Simulation summary

Within r2SCAN meta-GGA, the (010) surface of ZrHfO4 in Pmmn (5.3 Å film) is found to have an ionisation energy of 4.94 eV.
Within HSE06 hybrid DFT, a (001) slab of ZnMg₂O₃ (slab thickness ca. 9 Å, Miller indices {110} referred to the underlying cubic lattice) is found to have an ionisation energy of 5.45 eV.